First-principles data

Crystal; Symmetry; System; Method; Remark; a_iso(¹⁴N) [MHz]; ¹⁴N anisotropic hyperfine constant b (A∥ = a + 2b) [MHz]; ¹⁴N NQCC [MHz]; Voronoi spin population of the atom [electrons]
wurtzite AlN; P63mc; Ge on Al's site next to Li on Al's site, charge +1, spin 1, about C1 symmetry, nucleus: N with 3 Al at 1.89 to 1.90 Å and 1 Li at 2.30 Å, 3.45 Å from the atom with the most spin; PBEsol on HSE06 geometries; the ground state is unsure; 6.48; 12.4; 3.79; 0.549
c-BN; -; nearest-neighbor C_B–V_B pair, charge -1, spin 1/2, about Cs symmetry, nucleus: N with 4 B at 1.56 to 1.59 Å, 2.44 Å from the atom with the most spin, mean of 2 alike; PBEsol on HSE06 geometries; -; 5.97; 2.15; 0.04; 0.035